Calculated properties

hybrid DFT (HSE06) run on Hf8FeCoZn2 (space group I4/mmm, no. 139) finished: volume = 19 Å³ per atom
DFT (r2SCAN) run on Hf3Zr2TaN6 (space group P3m1), O substituting for N (site 5 of 6), 1 in 24 finished: density of states within about 0.4 eV of the Fermi level = 0.275 states/eV per atom
DFT (r2SCAN) run on HfCrRuAl (space group F-43m), neutral Al vacancy, 32-atom cell, from the pure elements finished: defect formation energy = 4.9 eV
DFT (PBEsol) run on NaSrCuF6 (space group P312, no. 149), neutral argon interstitial defect (Ar_i), supercell size: 27 atoms finished: net spin moment of the cell = 6 μB, largest spin moment on one atom = 1.122 μB
r2SCAN+D3(BJ)-ATM run on Ca2RuH6 (111) surface (space group Fm-3m, no. 225), 4.1 Å thick layer finished: electron affinity = 0.9 eV
SevenNet-0 (machine-learned potential) run on BaV2CoO8 (space group P-3, no. 147) (remark: doubtful: it relaxed to a cell whose proportions differ from the given one's by over 8%) finished: bulk modulus = 27 GPa
DFT (r2SCAN) run on Mg8Cd8S4AsTe11 (space group C2, no. 5) finished: lattice constant a = 12.68 Å, lattice constant b = 12.67 Å, lattice constant c = 13.90 Å
N12-SX run on KCN (space group Pmmn), (001) surface, 5.3 Å film finished: ionization potential = 7.3 eV
r2SCAN+D3(BJ) run on TiWO3 (100) surface (space group C2/m, no. 12), 10.4 Å thick layer finished: surface energy = 1.7 J/m²
hybrid DFT (HSE06) run on BaOsF6 (space group R-3m, no. 166), calcium replacing barium (Ca_Ba), 1 out of 4 finished: computed gap between filled and empty levels = 2.160 eV, net spin moment of the cell = 8 μB, largest spin moment on one atom = 1.248 μB
PET-OMAD-S (machine-learned potential) run on AuAgBiSe3 (space group P21/m, no. 11) finished: energy of formation = -0.1 eV per atom
MACE-MPA-0 (machine-learned potential) run on WAu4 (space group I4/m, no. 87) finished: volume = 17 Å³ per atom
DFT (PBEsol) run on HfPt2, (101)-oriented slab, ~13 Å thick ({301} of the parent tetragonal lattice), outermost Pt replaced by Ni finished: density of states within about 0.2 eV of the Fermi level = 0.522 states/eV per atom
hybrid DFT (HSE06) run on ScTiSnN (space group P63mc), neutral N vacancy, 32-atom cell finished: density of states within about 0.4 eV of the Fermi level = 0.422 states/eV per atom
DFT (PBEsol) run on Hf7C2N5 (space group I4/mmm, no. 139), titanium replacing hafnium (Ti_Hf) (site 3 of 4), 14.3% Ti doping finished: density of states within about 0.4 eV of the Fermi level = 0.269 states/eV per atom
SevenNet-l3i5 (machine-learned potential) run on Mg3HfMn2N6 (space group C2/m, no. 12) (remark: not the ground state) finished: energy of formation = -0.8 eV per atom
DFT (PBEsol) run on Mg4CeNdSi4 (space group I4/mmm) finished: net moment = 0.4 μB per atom
HISS run on Al8C3N4 (space group R-3m, no. 166), silicon replacing carbon (Si_C) (6-fold site), 1 out of 9 finished: density of states within about 0.4 eV of the Fermi level = 0.069 states/eV per atom
hybrid DFT (HSE06) run on Ti3C2N (space group Immm, no. 71) (remark: doubtful: it includes the strain energy of another functional's geometry) finished: energy of formation = -1.3 eV per atom
rVV10 run on ZnPSeS2 (space group C2/m, no. 12), atomically thin sheet, number of layers: 2 finished: electron affinity = 4.5 eV
hybrid DFT (HSE06) run on Mg2Sc2Ir4B (space group I4/mmm, no. 139), tin replacing magnesium (Sn_Mg), 1 out of 8 finished: density of states within about 0.4 eV of the Fermi level = 0.210 states/eV per atom
DFT (r2SCAN) run on Ni5Ga3 (space group Cmmm), Al substituting for Ga (next to 4 Ga and 8 Ni), 1 in 12 finished: lattice constant a = 6.683 Å, lattice constant b = 7.428 Å, lattice constant c = 3.700 Å, mean distance from the doped site to its 12 nearest neighbours = 2.552 Å, change in volume per atom = -0.127 %
DFT (r2SCAN) run on WAl4 (space group Cm, no. 8), antimony replacing tungsten (Sb_W) (11-fold site), 1 out of 6 finished: lattice constant a = 5.334 Å, lattice constant b = 17.79 Å, lattice constant c = 5.261 Å, mean distance from the doped site to its 11 nearest neighbours = 2.952 Å, change in volume per atom = 3.358 %
DFT (r2SCAN) run on ZrMoGe (001) surface (space group Pnma, no. 62), 12.4 Å thick layer finished: surface energy = 2.3 J/m²